Computed values

| crystal | system | method | remark | result |
|---|---|---|---|---|
| In-Ga-Zn oxide (amorphous, 3:1:2 metal atomic ratio) | O atom (bonded to 2 In, 1 Ga and 1 Zn at 1.88 to 2.39 Å), no defects, quench #5 | r2SCAN meta-GGA | such values missed their lab check; a learned potential made the glass | quadrupole coupling C_Q of ¹⁷O 3.70 MHz; field-gradient asymmetry η 0.70 |
| near-interfacial V_O defect containing 2 added H atoms, a-HfO2 on a-InGa3Zn2O8 | 2.0 Å from interface 1 on the amorphous HfO2 side | HSE06 hybrid DFT | one site in one model; not checked against measurements | binding energy (positive if bound) relative to 2 free H atoms (charge 0 before and after) 5.67 eV |
| Lu/Ta co-substituted HfO2 (monoclinic, P21/c) with cation fractions of 3.12% and 3.12%, respectively | 0 GPa, Hf30LuTaO64 quasirandom supercell, single configuration | HSE06 on r2SCAN+rVV10 geometries | not checked against measurements | energy relative to the polar Pca21 phase -66.9 meV per formula unit |
| hcp Ca | - | LAK | not checked against measurements | ballistic conductance per area (across the (0001) plane) 0.501 ×10¹⁵ S/m²; ballistic conductance per area (across the (10-10) plane) 0.454 ×10¹⁵ S/m²; ballistic conductance per area (across the (11-20) plane) 0.457 ×10¹⁵ S/m²; ballistic conductance per area (across the (10-11) plane) 0.479 ×10¹⁵ S/m²; ballistic conductance per area (mean over all planes) 0.478 ×10¹⁵ S/m² |